Crystal	Symmetry	Case	Functional	Remark	E_surf [J/m^2]
Ta3WMo2	Cmmm	(100) surface, 9.2 Å film	r2SCAN+SOC	-	2.78
monoclinic Fe3Ir8	C2/m	(100) slab, 8.1 Å film	PBEsol+SOC	-	3.32
monoclinic NaSnF2Cl	P2_1/m	(110) slab, 10.0 Å film	vdW-DF3-opt2	doubtful: it includes the strain energy of another functional's geometry	0.39
monoclinic Ba3TcO6	C2/m	(010) slab, 12.0 Å film	BEEF-vdW	doubtful: it includes the strain energy of another functional's geometry	0.61